crystal & symmetry & system & theory & remark & result \\
\hline
GeC & Pnnm, no. 58 & keeping the SiC lattice & SevenNet-l3i5 (machine-learned potential) & without LO-TO splitting & highest zone-center phonon 1079 cm⁻¹ \\
W2MoO9 & P4/mmm, no. 123 & - & GGA-PBEsol & doubtful: it includes the strain energy of another functional's geometry & formation energy -2.06 eV per atom \\
rutile GeO2 & - & +2% equibiaxial strain in (100), other strain components zero & revPBE+D3(BJ) & - & energy relative to the unstrained cell 12.42 meV/atom; mean in-plane stress, positive in tension 10.11 GPa \\
TiAgAl2 & P4/mmm, no. 123 & under 6 GPa & EAM (force field) & doubtful: it relaxed to a cell whose proportions differ from the given one's by over 8%; without LO-TO splitting & highest zone-center phonon 310 cm⁻¹ \\
PtAgCu2 & R-3m, no. 166 & uniaxial strain ε = +1.6% along [0001] & GGA-PBE & - & mean transverse strain -0.389 % \\
InAg3O2 & Cmce, no. 64 & (100) in-plane biaxial strain of -0.5% & GGA-PBEsol & - & longest distance from Ag to its first shell of neighbours 2.061 Å \\
Nb3MoS8 & Pmm2, no. 25 & uniaxial strain ε = +2% along [001] & rev-vdW-DF2 & - & longest distance from Nb to its first shell of neighbours 2.499 Å; mean transverse strain -0.440 % \\
4H-SiC & P63mc & at 9 GPa & GGA-PBEsol & - & change in volume -3.691 % \\
HfWTi2O8 & Cm, no. 8 & uniaxial strain ε = +1.5% along [010] & GGA-PBE & - & density of states within about 0.4 eV of the Fermi level 0.334 states/eV per atom \\
Au2Cu2In3Sn & Pmm2, no. 25 & - & r²SCAN & - & volume 19.6 Å³ per atom \\
Sn2GeSi & P3m1 & +1.5% biaxial strain in the (0001) plane, other dimensions held & GGA-PBE & - & energy relative to the unstrained cell 4.683 meV/atom; mean in-plane stress, positive in tension 1.724 GPa \\
columbite TiO2 & - & (010) in-plane biaxial strain of +3% & GGA-PBE & doubtful & lowest optical phonon at the zone centre (negative if imaginary) 63.85 cm⁻¹ \\
zinc-blende AlP & - & (110) in-plane biaxial strain of +2.4% & GGA-PBE & - & energy relative to the unstrained cell 12.54 meV/atom; mean in-plane stress, positive in tension 3.957 GPa \\
GaAl2As3 & P3m1, no. 156 & - & PET-MAD-S 1.6 (machine-learned potential) & - & volume 22.9 Å³ per atom \\
ordered PtSi0.5Ge0.5 & Pmc2_1, no. 26 & - & r²SCAN & - & density of states within about 0.2 eV of the Fermi level 0.228 states/eV per atom \\
Cd3Hg3S5Te & P3m1, no. 156 & - & GGA-PBEsol & - & volume 26.6 Å³ per atom \\